r2SCAN+rVV10 run on AsH3 on TiN(111) with the next N layer replaced by a full layer of O, non-dissociative adsorption, θ = 1.08 nm⁻² (remark: an idealized termination) finished: minimum nonbonded As(ads)···O(surf) distance = 3.12 angstrom, largest change in d(As–H) from the free to the adsorbed molecule = 0.002 angstrom